Simulation summary

[r²SCAN+D3(BJ)] rhombohedral P, [11̄00] axis strained uniaxially by +0.5%: mean strain normal to the load axis = -0.154 %
[DFT (r2SCAN)] ordered Hf₀.₂Ti₀.₈N (I4/mmm), [110] axis strained uniaxially by +1.5%: mean strain normal to the load axis = -0.277 %
[DFT (r2SCAN)] BiLuO₂ (R3̄m), [0001] axis strained uniaxially by +0.75%: mean strain normal to the load axis = -0.174 %
[DFT (r2SCAN)] PtAgB (P3̄m1), [112̄0] axis strained uniaxially by -3%: mean strain normal to the load axis = 1.302 %